First-principles data

According to harmonic transition-state theory on RPBE//rev-vdW-DF2, PH₃(ads) → PH₂(ads) + H(ads) on NiSi(010) (Ni/Si termination, b < a < c) has a log10 of the forward rate coefficient in s⁻¹ at 200 °C of 7.4, a log10 of the forward rate coefficient in s⁻¹ at 300 °C of 8.2, a log10 of the forward rate coefficient in s⁻¹ at 400 °C of 8.7, a log10 of the backward rate constant in site⁻¹ s⁻¹ at 300 °C and unit coverages of 3.5 and a log10 of the reactive sticking probability at 300 °C of -3.8.
According to harmonic transition-state theory on optB88-vdW//rev-vdW-DF2, *MoO₂F₂ + *Si → *MoO₂F + *SiF on Mo(110) (remark: the same calculation in rev-vdW-DF2 missed its lab check on barriers) has a log10(kf/s⁻¹) at 200 °C, per site at unit coverages of 8.2, a log10(kf/s⁻¹) at 300 °C, per site at unit coverages of 9.0, a log10(kf/s⁻¹) at 400 °C, per site at unit coverages of 9.5 and a log10 of the backward rate constant in site⁻¹ s⁻¹ at 300 °C and unit coverages of 4.2.
At the harmonic transition-state theory on RPBE//rev-vdW-DF2 level, MoO(OH)Cl₂(a) → MoO₂Cl₂(a) + H(a) on the Si-terminated (112) face of the tetragonal polymorph of MoSi₂ shows a log10 of the forward rate coefficient in s⁻¹ at 200 °C of 0.3, a log10 of the forward rate coefficient in s⁻¹ at 300 °C of 2.6, a log10 of the forward rate coefficient in s⁻¹ at 400 °C of 4.2 and a log10 of the backward rate constant in site⁻¹ s⁻¹ at 300 °C and unit coverages of -1.1.
According to harmonic transition-state theory on rev-vdW-DF2, the cyclo[CH(SiCl)CHCHCHCH](a) → Cp(a) + SiCl(a) step on a CoSi(100) slab with mixed Co–Si termination (remark: this method missed its lab check on barriers) has a log10 of the forward rate coefficient in s⁻¹ at 200 °C of 5.5, a log10 of the forward rate coefficient in s⁻¹ at 300 °C of 6.8, a log10 of the forward rate coefficient in s⁻¹ at 400 °C of 7.8 and a log10 of the backward rate constant in site⁻¹ s⁻¹ at 300 °C and unit coverages of 8.4.
According to harmonic transition-state theory on RPBE//rev-vdW-DF2, the reaction CH2C(O)O* → CHC(O)O* + H* on Ir(111) has a log10 of the forward rate coefficient in s⁻¹ at 200 °C of 10.0, a log10 of the forward rate coefficient in s⁻¹ at 300 °C of 10.6, a log10 of the forward rate coefficient in s⁻¹ at 400 °C of 11.1 and a log10 of the backward rate constant in site⁻¹ s⁻¹ at 300 °C and unit coverages of 8.3.
According to harmonic transition-state theory on RPBE//rev-vdW-DF2, the reaction ScCp2Cl* + H* → ScCpCl* + CpH* on Al/Sc-terminated Al3Sc(111) (remark: DFT didn't follow the whole path; an earlier saddle may be higher) has a log10(kf/s⁻¹) at 200 °C, per site at unit coverages of 0.4, a log10(kf/s⁻¹) at 300 °C, per site at unit coverages of 2.5, a log10(kf/s⁻¹) at 400 °C, per site at unit coverages of 4.0 and a log10 of the backward rate constant in site⁻¹ s⁻¹ at 300 °C and unit coverages of 6.1.
According to harmonic transition-state theory on RPBE//rev-vdW-DF2, the reaction Ir(CH2CHCH2)(CO)3* → Ir(CO)3* + CH2CHCH2* on Al/Ir-terminated IrAl(110) has a log10 of the forward rate coefficient in s⁻¹ at 200 °C of 11.2, a log10 of the forward rate coefficient in s⁻¹ at 300 °C of 11.7, a log10 of the forward rate coefficient in s⁻¹ at 400 °C of 12.1, a log10 of the backward rate constant in site⁻¹ s⁻¹ at 300 °C and unit coverages of 5.1 and a log10 of the reactive sticking probability at 300 °C of 0.0.
At the harmonic transition-state theory on rev-vdW-DF2 level, the BH(a) → B(a) + H(a) dissociation step on the Ru(0001) facet (remark: this method missed its lab check on barriers) shows a log10 of the forward rate coefficient in s⁻¹ at 200 °C of 10.3, a log10 of the forward rate coefficient in s⁻¹ at 300 °C of 10.7, a log10 of the forward rate coefficient in s⁻¹ at 400 °C of 11.1 and a log10 of the backward rate constant in site⁻¹ s⁻¹ at 300 °C and unit coverages of 10.1.
According to harmonic transition-state theory on r²SCAN+rVV10//rev-vdW-DF2, the reaction CH3NH2* → CH3* + NH2* on Rh(111) (remark: the same calculation in rev-vdW-DF2 missed its lab check on barriers; the slab's lower magnetic state isn't used) has a log10 of the forward rate coefficient in s⁻¹ at 200 °C of -8.1, a log10 of the forward rate coefficient in s⁻¹ at 300 °C of -4.4, a log10 of the forward rate coefficient in s⁻¹ at 400 °C of -1.7, a log10 of the backward rate constant in site⁻¹ s⁻¹ at 300 °C and unit coverages of -5.4 and a log10 of the reactive sticking probability at 300 °C of -8.4.
According to harmonic transition-state theory on rev-vdW-DF2, the conversion of adsorbed MoO(NH₃)(OH) to adsorbed MoO(H₂O)(NH₂) on Mo/N-terminated β-Mo₂N(001) (remark: this method missed its lab check on barriers; only an estimate, as no saddle converged) has a log10 of the forward rate coefficient in s⁻¹ at 200 °C of -0.7, a log10 of the forward rate coefficient in s⁻¹ at 300 °C of 1.6, a log10 of the forward rate coefficient in s⁻¹ at 400 °C of 3.2 and a decadic logarithm of the backward rate coefficient in s⁻¹ at 300 °C of 5.7.
According to harmonic transition-state theory on r²SCAN+rVV10//rev-vdW-DF2, the dissociation of adsorbed CHCHCCHO into adsorbed CHCHCCO and H on Cu(111) (remark: the same calculation in rev-vdW-DF2 missed its lab check on barriers) has a log10 of the forward rate coefficient in s⁻¹ at 200 °C of 4.1, a log10 of the forward rate coefficient in s⁻¹ at 300 °C of 5.8, a log10 of the forward rate coefficient in s⁻¹ at 400 °C of 7.0 and a log10 of the backward rate constant in site⁻¹ s⁻¹ at 300 °C and unit coverages of 7.2.
According to harmonic transition-state theory on rev-vdW-DF2, the dissociation of adsorbed CH₄ into adsorbed CH₃ and H on Ni(111) (remark: this method missed its lab check on barriers) has a log10 of the forward rate coefficient in s⁻¹ at 200 °C of 4.1, a log10 of the forward rate coefficient in s⁻¹ at 300 °C of 5.3, a log10 of the forward rate coefficient in s⁻¹ at 400 °C of 6.1, a log10 of the backward rate constant in site⁻¹ s⁻¹ at 300 °C and unit coverages of 6.1 and a log10 of the reactive sticking probability at 300 °C of -6.3.